Calculated properties

With HSE06 on r2SCAN geometries, we obtain for an O atom (bonded to 4 Zn; 3.32 Å from the defect) at an O vacancy holding one H (charge +1; as H on metal; the missing O was bonded to 4 Zn; nearest metals Zn at 1.9 Å, Zn at 1.9 Å, Zn at 2.1 Å, Zn at 2.6 Å and Zn at 3.2 Å) in amorphous In-Zn-O with In:Zn = 1:5 (remark: such values missed their lab check; a learned potential made the glass) a ¹⁷O C_Q of -2.62 MHz.
With HSE06 on r2SCAN geometries, we obtain for an O atom (bonded to 3 Ga; 2.81 Å from the defect) at an O vacancy (charge +2; the missing O was bonded to 3 Ga; nearest metals Ga at 1.9 Å, Ga at 1.9 Å, Ga at 2.0 Å, Ga at 3.5 Å and Ga at 3.6 Å) in amorphous In-Ga-O with In:Ga = 1:5 (remark: such values missed their lab check; a learned potential made the glass) a ¹⁷O C_Q of 6.13 MHz.
Calculations on an O atom (bonded to 3 Ga at 1.86 to 2.06 Å) in amorphous In-Ga-O with In:Ga = 1:2 (defect-free, melt-quenched sample 7) with LAK on r2SCAN geometries (remark: such values missed their lab check; a learned potential made the glass; the sign means little, as η is near 1) yield a ¹⁷O C_Q of 4.20 MHz.
Calculations on an O atom (bonded to 1 In, 1 Ga and 2 Zn; 2.59 Å from the defect) at interstitial H (charge -1; as a hydroxyl; nearest metals Zn at 2.2 Å, In at 2.4 Å, Zn at 2.4 Å, Zn at 2.7 Å and Zn at 3.0 Å) in amorphous mixed oxide of indium, gallium and zinc in the atomic proportions 1:1:2 with r2SCAN (remark: such values missed their lab check; a learned potential made the glass; it may ionize in a larger cell; metals trap two of the electrons, and in HSE06 such forms are almost never as stable as charge +1) yield a ¹⁷O C_Q of 3.72 MHz and an asymmetry ηQ of the quadrupole coupling tensor of 0.34.
With HSE06 on r2SCAN geometries, we obtain for an O atom (bonded to 2 Ga and 1 Zn; 3.17 Å from the defect) at interstitial H (charge -1; as a hydroxyl; nearest metals Zn at 2.3 Å, Zn at 2.5 Å, Zn at 2.6 Å, Zn at 2.6 Å and Ga at 2.8 Å) in amorphous Ga-Zn oxide (Ga:Zn = 1:1) (remark: such values missed their lab check; a learned potential made the glass; metals trap two of the electrons) a ¹⁷O C_Q of 5.87 MHz.
With r2SCAN with semicore states, we obtain for an O atom (bonded to 2 In, 1 Ga and 1 Zn at 2.01 to 2.19 Å) in amorphous mixed oxide of indium, gallium and zinc in the atomic proportions 3:2:1 (defect-free, melt-quenched sample 5) (remark: such values missed their lab check; a learned potential made the glass) a ¹⁷O C_Q of -2.89 MHz.
With r2SCAN, we obtain for an O atom (bonded to 4 Zn; 3.71 Å from the defect) at an O vacancy (charge +2; the missing O was bonded to 2 Ga and 1 Zn; nearest metals Ga at 1.6 Å, Ga at 2.0 Å, Zn at 2.4 Å, Ga at 3.3 Å and Zn at 3.3 Å) in amorphous mixed oxide of indium, gallium and zinc in the atomic proportions 1:3:6 (remark: such values missed their lab check; a learned potential made the glass; includes a lasting rearrangement of the glass) a ¹⁷O C_Q of 2.01 MHz and an asymmetry ηQ of the quadrupole coupling tensor of 0.15.
With r2SCAN, we obtain for an O atom (bonded to 3 In and 1 Zn; 3.22 Å from the defect) at interstitial H (charge +1; as a hydroxyl; nearest metals Ga at 2.5 Å, In at 2.7 Å, Ga at 2.9 Å, In at 3.1 Å and Zn at 3.1 Å) in non-crystalline InGaZnO4 formed by cooling at 3 kelvin per picosecond (remark: such values missed their lab check; a learned potential made the glass) a ¹⁷O C_Q of -1.47 MHz and an asymmetry ηQ of the quadrupole coupling tensor of 0.53.